## Y2ZnN2S in R3m
DFT-r2SCAN results
theoretical min. direct gap: 1.80 eV

## Zn2SrF6 in P-31m, trigonal
DFT-HSE06 results
theoretical min. direct gap: 7.36 eV

## palladium thiophosphate in P-3m1, trigonal
optB86b-vdW results
theoretical min. direct gap: 1.58 eV

## Cs2SrHgBr6 in I4/m
DFT-HSE06 results
theoretical min. direct gap: 3.55 eV